First-principles data

r2SCAN molecular dynamics run on initially bare amorphous HfO₂, with O replaced by 2 Br at 0.8 per nm², recoil ejection of HfBr from the surface, HfBr (bridging ligands included) given a 20.77 eV kick normal to and out of the surface, 5 Hf-O and 1 Br-Hf bonds to the surface, Hf lying 1.65 Å below the top atom, 1.19 nm² lateral cell, 0 K, one MD run, desorbing fragment = kicked atoms with retained ligands, minus any fragments that broke loose (remark: a learned potential made the glass) finished: magnetic moment within the departing fragment's atomic spheres at 14.45 fs = 0.00 Bohr magnetons, magnetic moment within the departing fragment's atomic spheres at 28.78 fs = 0.00 Bohr magnetons, magnetic moment within the departing fragment's atomic spheres at 43.64 fs = 0.00 Bohr magnetons, magnetic moment within the departing fragment's atomic spheres at 58.91 fs = 0.00 Bohr magnetons, magnetic moment within the departing fragment's atomic spheres at 76.95 fs = 0.00 Bohr magnetons, magnetic moment within the departing fragment's atomic spheres at 95.16 fs = 0.00 Bohr magnetons